Simulation summary

## ZrS2Br2, neutral S vacancy (site 1 of 2) in a sheet, 30-atom cell, from the pure elements
HSE results
formation energy: 0.29 eV

## xieite (iron chromite), neutral iron monovacancy (V_{Fe}), 42-atom supercell, referenced to the pure elements
r²SCAN+rVV10 results
remark: doubtful: it includes the strain energy of another functional's geometry
formation energy: -0.38 eV

## Sc₂NS (space group P6₃/mmc), neutral nitrogen monovacancy (V_{N}), 32-atom supercell, referenced to the pure elements
GGA-PBEsol results
formation energy: 4.62 eV

## Ga₄BAs₃Sb₂ (space group R3m), neutral arsenic monovacancy (V_{As}) (site 1 of 3), 40-atom supercell, referenced to the pure elements
MACE-MPA-0 (machine-learned potential) results
formation energy: 1.70 eV

## HfZrS₂Te₂, neutral hafnium antisite on the tellurium site (Hf_{Te}) (next to 1 Hf and 2 Zr) in a sheet, 36-atom supercell, referenced to the pure elements
r²SCAN results
formation energy: 4.45 eV

## Hf₇TiC₆N₂ (space group Cm), neutral carbon antisite on the nitrogen site (C_{N}) (site 2 of 2), 32-atom supercell, referenced to the pure elements
MACE-MPA-0 (machine-learned potential) results
formation energy: 1.83 eV

## MgRh2Si (space group Fm-3m), neutral Rh vacancy, 32-atom cell, from the pure elements
GGA-PBEsol results
formation energy: 1.32 eV

## Zr3Co8Zn (space group Cm), neutral Co-on-Zr antisite (next to 12 Co and 4 Zr), 36-atom cell, from the pure elements
PET-OMat-S (machine-learned potential) results
formation energy: 1.15 eV

## Sn₃Si₃CGe₅ (space group Cm), neutral tin antisite on the silicon site (Sn_{Si}) (site 1 of 3), 36-atom supercell, referenced to the pure elements
PET-OMat-S (machine-learned potential) results
formation energy: 0.38 eV

## TaMoS₄ (space group R3m), neutral sulfur monovacancy (V_{S}) (site 4 of 4), 24-atom supercell, referenced to the pure elements
r²SCAN+D3(BJ) results
formation energy: 3.63 eV

## Hf₄NbZn₅ (space group P4/mmm), neutral hafnium monovacancy (V_{Hf}) (next to 5 Hf, 1 Nb and 8 Zn), 40-atom supercell, referenced to the pure elements
r²SCAN results
formation energy: 1.81 eV

## B₄PAs₂Sb (space group Cm), neutral boron monovacancy (V_{B}) (next to 1 As, 2 P and 1 Sb), 48-atom supercell, referenced to the pure elements
PBEsol+D3(BJ) results
remark: doubtful: it includes the strain energy of another functional's geometry
formation energy: 2.21 eV

## Ba₃Cu₄P₄ (space group P3̄m1), neutral phosphorus monovacancy (V_{P}) (4-fold site), 33-atom supercell, referenced to the pure elements
HSE results
remark: doubtful: it includes the strain energy of another functional's geometry
formation energy: -0.40 eV

## Zr3S2Se4, neutral S-on-Se antisite (site 2 of 2) in a sheet, 27-atom cell, from the pure elements
rev-vdW-DF2 results
remark: doubtful: it includes the strain energy of another functional's geometry
formation energy: -0.54 eV

## Sr₂ZrTaO₆ (space group P1̄), neutral oxygen monovacancy (V_{O}) (site 1 of 3), 30-atom supercell, referenced to the pure elements
HSE results
remark: doubtful: it includes the strain energy of another functional's geometry
formation energy: 6.48 eV

## Rb₂NaNbOF₅ (space group I4mm), neutral fluorine monovacancy (V_{F}) (4-fold site), 30-atom supercell, referenced to the pure elements
r²SCAN results
formation energy: 6.34 eV

## ScCu₄Al (space group F4̄3m), neutral nitrogen at an interstitial site (Nᵢ), 24-atom supercell, referenced to the pure elements
PET-OMAD-S (machine-learned potential) results
formation energy: 0.06 eV

## Sc₂S₂BrI, neutral scandium monovacancy (V_{Sc}) (next to 2 I and 4 S) in a sheet, 36-atom supercell, referenced to the pure elements
MACE-MPA-0 (machine-learned potential) results
formation energy: 6.29 eV

## PtAu₄Ag (space group Cmmm), neutral platinum monovacancy (V_{Pt}), 36-atom supercell, referenced to the pure elements
PET-OMAD-S (machine-learned potential) results
formation energy: 0.58 eV

## Pt₅Cu (space group Cmmm), neutral platinum monovacancy (V_{Pt}) (site 1 of 3), 36-atom host supercell, Pt-rich regime
MS-PBEl results
remark: doubtful: it includes the strain energy of another functional's geometry
formation energy: 1.70 eV

## Cs₂Zn₃S₄ (space group Ibam), neutral zinc monovacancy (V_{Zn}) (site 1 of 2), 36-atom supercell, referenced to the pure elements
GGA-PBEsol results
formation energy: 4.08 eV

## HfZr₂Ni₄Bi₄ (space group Fmm2), neutral bismuth monovacancy (V_{Bi}) (4-fold site), 33-atom supercell, referenced to the pure elements
r²SCAN+rVV10 results
formation energy: 4.64 eV

## Ta4Co3 (space group P6/mmm), neutral Ta vacancy (15-fold site), 28-atom cell, Co-rich
SevenNet-0 (machine-learned potential) results
formation energy: 3.19 eV

## Pt₂AgTe₃ (space group P3̄m1), neutral tellurium self-interstitial (Teᵢ), 36-atom supercell, referenced to the pure elements
LDA results
remark: doubtful: it includes the strain energy of another functional's geometry
formation energy: -0.55 eV

## SrPt5Sb (space group P-1), neutral Sb vacancy, 42-atom cell, from the pure elements
r²SCAN-L results
remark: doubtful: it includes the strain energy of another functional's geometry
formation energy: 2.63 eV

## Ba₂TaRuO₆ (space group P4/mmm), neutral hydrogen at an interstitial site (Hᵢ), 30-atom supercell, referenced to the pure elements
SevenNet-0 (machine-learned potential) results
formation energy: 0.24 eV

## Ga₃BNP₃ (space group Amm2), neutral phosphorus monovacancy (V_{P}) (next to 2 B), 32-atom supercell, referenced to the pure elements
PET-OMAD-S+D3(BJ) (machine-learned potential) results
formation energy: 3.72 eV

## Ag2CuAl2 (space group Imm2), neutral Cu-on-Ag antisite (next to 6 Ag, 2 Al and 4 Cu), 35-atom cell, from the pure elements
PET-OMAD-S (machine-learned potential) results
formation energy: 0.16 eV

## CsMg₃CdAs₃ (space group Pmm2), neutral fluorine at an interstitial site (Fᵢ), 32-atom supercell, referenced to the pure elements
LDA results
remark: doubtful: it includes the strain energy of another functional's geometry
formation energy: -3.61 eV

## ZrAuCu4 (space group F-43m), neutral Zr vacancy, 24-atom cell, from the pure elements
r²SCAN results
formation energy: 3.27 eV

## Ti₃Nb₂CN₄ (space group I4mm), neutral nitrogen monovacancy (V_{N}) (site 2 of 4), 50-atom supercell, referenced to the pure elements
HSE results
remark: doubtful: it includes the strain energy of another functional's geometry
formation energy: 2.57 eV

## ordered Sn₀.₃₇₅Si₀.₆₂₅ (space group P4̄m2), neutral silicon monovacancy (V_{Si}) (next to 4 Si), 32-atom host supercell, Sn-rich regime
GGA-PBEsol results
formation energy: 2.99 eV